Calculations on RuAuSn4 (P4/mmm, no. 123) with PBEsol yield a resistivity times mean free path, ρλ (in the basal plane) of 16.68 10⁻¹⁶ Ω m², a resistivity times mean free path, ρλ (along c) of 21.15 10⁻¹⁶ Ω m², a Poisson's ratio (Hill average) of 0.364, a longitudinal speed of sound in a polycrystal of 3.739 km/s, a transverse speed of sound in a polycrystal of 1.728 km/s and an elastic Debye temperature of 205.3 K.
Calculations on TiSiC2 (P63mc, no. 186) ((10-10)-plane biaxial strain: -4.5%) with MACE-MPA-0 (machine-learned potential) yield a volume of 11.0 Å³/atom.
Calculations on HfNbC (Pmn21, no. 31) with r2SCAN yield a calculated band gap of 0.00 eV.
With SOGGA, we obtain for FrBiF6 (R-3, no. 148) an energy of formation of -2.21 eV/atom.
With r2SCAN, we obtain for Pt2AuAl (P4/mmm, no. 123) (same cell size and shape as Pt2CuAl) a mean distance to the nearest neighbour of 2.643 Å and a mean distance from the Au site to its 12 nearest neighbours of 2.698 Å.
With SOGGA, we obtain for Zn6S5O (Pm, no. 6) an energy of formation of -0.83 eV/atom.
Calculations on Pb2Ge3C (Cm, no. 8) (under an applied pressure of 2 GPa) with r2SCAN yield a volume of 23.3 Å³/atom.
With r2SCAN, we obtain for LuZr3N4 (Pm-3m, no. 221) an energy of formation of -2.02 eV/atom.
With r2SCAN, we obtain for Y3PdZn2 (P4/mmm) a lattice constant a of 3.546 Å, a lattice constant c of 10.57 Å, a density of 6.293 g/cm³ and a mean distance to the nearest neighbour of 3.048 Å.
With r2SCAN, we obtain for B4AlSb3As2 (Imm2, no. 44) (+1.5% strain applied along the [001] axis) a longest distance from As to its first shell of neighbours of 2.203 Å and a mean transverse strain of -0.321 %.
Calculations on CdMg3O4 (R-3m, no. 166) with PBEsol0 yield a calculated smallest direct gap of 4.664 eV.
Calculations on AgCdBi (C2/m) with MACE-MPA-0 (machine-learned potential) (remark: doubtful: it relaxed to a cell whose proportions differ from the given one's by over 8%) yield a lowest optical phonon at the zone centre (negative if imaginary) of 27.32 cm⁻¹.
With rMS-RPBEl, we obtain for TaVIr6Al4 (I4/mmm, no. 139) (+2.4% strain applied along the [001] axis) a volume of 14.0 Å³/atom.
Calculations on Ag2GaBSe4 (I-4, no. 82) with PBEsol+D3 yield a volume of 21.3 Å³/atom.
Calculations on dimagnesium titanate (P-3m1, no. 164) with GW (G0W0 from HSE06) yield a calculated band gap of 7.25 eV.
Calculations on NaBaTeF (P4/nmm, no. 129) with PBEsol yield a volume of 26.7 Å³/atom.
With MACE-MPA-0 (machine-learned potential), we obtain for NaScCu2Cl6 (R-3) an energy of formation of -1.48 eV/atom.
Calculations on Sc4As3Se (Cmmm) with MACE-MPA-0 (machine-learned potential) yield a volume of 20.6 Å³/atom.
With GLLB-SC, we obtain for aluminium arsenide a calculated band gap of 2.51 eV. As measured, it has a band gap of 2.16 eV (cubic, indirect).
Calculations on TiNb3 (P4/mmm, no. 123) with r2SCAN yield an elastic constant C13 of 129.0 GPa, an elastic constant C33 of 222.4 GPa, an elastic constant C44 of 25.49 GPa, a Poisson's ratio (Hill average) of 0.403, a longitudinal speed of sound in a polycrystal of 5.152 km/s and a transverse speed of sound in a polycrystal of 2.081 km/s.
With HSE06, we obtain for Rb2PtSe2 (Immm, no. 71) a calculated band gap of 2.04 eV.
With PBEsol+D3(BJ)-ATM, we obtain for gold monoiodide (C2/m, no. 12) a lowest optical phonon at the zone centre (negative if imaginary) of 11.36 cm⁻¹.
With r2SCAN, we obtain for MgBi2 (I4122, no. 98) a mean electron mass of 0.07 m_e.
With PET-OMat-S (machine-learned potential), we obtain for Li2CdSiSe4 (I-4, no. 82) (-2.4% strain applied along the [100] axis) an energy relative to the unstrained cell of 1.328 meV/atom and a uniaxial stress, positive in tension of -0.695 GPa.